[HSE06 ΔSCF on r2SCAN geometries] cubic In₂O₃, platinum on the indium site, charge +1, on the In site with 6 O at 2.18 Å, atom: In with 6 O at 2.12 to 2.22 Å, 3.8 Å from the defect (remark: such values missed their lab check, which had only other elements): core-level In 3d binding-energy shift (relative to the same site in the perfect crystal) = 0.36 eV, core-level In 3d binding-energy shift (relative to the mean over In's sites in the perfect crystal) = 0.37 eV
[CCSD(T)//ωB97X-D3(BJ)] gas-phase dissociative electron attachment e⁻ + AlCl2(OiPr) → AlCl(OiPr) + Cl⁻ (remark: not checked against measurements): thermochemical threshold energy at 0 K = 1.52 eV
[DFT-r2SCAN] amorphous Ga-Zn oxide (Ga:Zn = 1:2), 13 non-hydroxyl O atoms (those within 4 Å of the defect) at interstitial H (charge -1; as a hydroxyl; nearest metals Zn at 2.3 Å, Zn at 2.4 Å, Ga at 2.6 Å, Ga at 2.6 Å and Ga at 2.9 Å) (remark: not checked against measurements; a learned potential made the glass; metals trap two of the electrons, and in HSE06 such forms are almost never as stable as charge +1; without the cell's charged background, about 0.2 eV higher per unit of positive charge): mean initial-state O 1s binding-energy shift (relative to the same atoms without the defect) = -0.15 eV
[optB88-vdW//rev-vdW-DF2] dissociation of adsorbed SiCl₂CH₃ into adsorbed CH₃ and SiCl₂ on Si-terminated ZrSi₂(021) (lattice parameters c < a < b) (remark: not checked against measurements): reaction energy (each species adsorbed separately) = -0.14 eV
[TASK on r2SCAN+rVV10 geometries] a shorted capacitor of polar (Pca21) Hf0.5Zr0.5O2 (111) between Ru(0001) electrodes, 6 cation planes thick, ordered alloy, hcp Ru strained to fit the film, abrupt single-domain model, polarization counted from cubic fluorite, with Al in place of all the outermost cations and 1/2 O removed for each outermost cation at its top interface, at the bottom electrode (remark: the same calculation in r2SCAN+rVV10 missed its lab check; includes any change in the interface's bonding): change in the electron barrier on polarization switching (pointing away from the electrode minus toward it) = -0.20 eV
[DFT-HSE06] an O vacancy near the interface of amorphous ZrO2 on amorphous Al2O3, 4.1 Å into the amorphous ZrO2 from interface 2, at a site bonded to 3 Zr (remark: one site in one model; a metastable level; the glass itself may hold the carrier; not converged with the cell's size; a lower structure may be missing; this method missed its lab check; includes rebonding): vertical level above valence band of amorphous ZrO2 (charge +1 to +2) = 3.06 eV, relaxation energy after the vertical transition (charge +1 to +2) = 1.27 eV, mass-weighted displacement ΔQ between the charge states (+2/+1) = 17.5 amu^½ Å
[PBE0-D3(BJ)/SMD//B3LYP-D4 with 12 explicit outer waters] dissociation of [CoF₄(H₂O)₂]⁻ into [CoF₄(OH)(H₂O)]²⁻ and H⁺ in water (remark: the same calculation in ωB97M-V/SMD missed its lab check; the method's mean absolute error on like measurements is 2.2 log units): pKa at 25 °C = 7.1
[r2SCAN+rVV10 on rescaled rev-vdW-DF2 geometries] substitutional Mg at the Mo site 5.0 Å below the Si-terminated (112) surface of tetragonal MoSi₂ (remark: the same calculation in rev-vdW-DF2 missed its lab check on pure metals): substitution energy (Mg taken from solid Mg, Mo returned to solid Mo) = 3.24 eV
[DFT-r2SCAN] amorphous In-Ga mixed oxide with a molar In-to-Ga ratio of 2:1, O atom (bonded to 3 In and 1 Ga; 3.43 Å from the defect) at interstitial H (charge -1; as a hydroxyl; nearest metals Ga at 2.4 Å, In at 2.5 Å, Ga at 2.6 Å, In at 2.6 Å and In at 2.7 Å) (remark: not checked against measurements; a learned potential made the glass; metals trap two of the electrons, and in HSE06 such forms are almost never as stable as charge +1; without the cell's charged background, about 0.2 eV higher per unit of positive charge; with the core hole its sign may differ): initial-state O 1s binding-energy shift (relative to its element's mean in the defect-free film) = 0.06 eV, initial-state O 1s binding-energy shift (relative to the same atom without the defect) = -0.02 eV
[LAK on r2SCAN geometries] amorphous In-Ga oxide (In:Ga = 1:2), O atom (bonded to 3 Ga at 1.82 to 1.89 Å), defect-free, quenched sample 1 (remark: such values missed their lab check; a learned potential made the glass): quadrupole coupling C_Q of ¹⁷O = 4.64 MHz
[r2SCAN+rVV10//rev-vdW-DF2] an adlayer of CH3C on Al/Ir-terminated IrAl(110), 1.02 nm² cell (remark: not checked against measurements): mean formation energy per adsorbate (1.0 per nm², against CH4(g) and H2(g)) = 1.77 eV, mean formation energy per adsorbate (2.0 per nm², against CH4(g) and H2(g)) = 1.85 eV, mean formation energy per adsorbate (2.9 per nm², against CH4(g) and H2(g)) = 1.93 eV, mean formation energy per adsorbate (4.9 per nm², against CH4(g) and H2(g)) = 2.22 eV, mean formation energy per adsorbate (5.9 per nm², against CH4(g) and H2(g)) = 2.30 eV, mean formation energy per adsorbate (7.8 per nm², against CH4(g) and H2(g)) = 2.41 eV
[DFT (LDA)] rutile TiO2 with 1 Ca for Ti and 2 F for O in 8 formula units, lowest arrangement found, stress-free, space group P1, the ideal rutile cell's axes a ≤ b (remark: the same calculation in PBEsol on the r2SCAN+rVV10 structure missed its lab check): optical permittivity along a = 6.07, optical permittivity along b = 5.96, optical permittivity along c = 6.87